a-SiO2 with a surface OH coverage of 4.1 per nm², reaction Ru(tmm)(CO)3 → Ru(tmm)(CO)2* + CO (Ru(tmm)(CO)3 = tricarbonyl(trimethylenemethane)ruthenium) at a full inhibitor layer of methanesulfonic acid (bound by MeSO3H + OH* → CH3SO3* + H2O; 3.4 per nm²), less one molecule per cell,, A = 1.45 nm², P = 10 Pa by transition-state theory on optB88-vdW//r²SCAN+rVV10 (remark: not checked against measurements; one patch of a glass that a learned potential made; the slab has a lower form; with estimated vibrations) -> Arrhenius activation energy for reaction from the adsorbed state (250 °C) 1.82 eV, log10 of the rate constant from the adsorbed state in s⁻¹ at 250 °C -5.6, log10 of the reaction probability per surface collision at 250 °C -14.3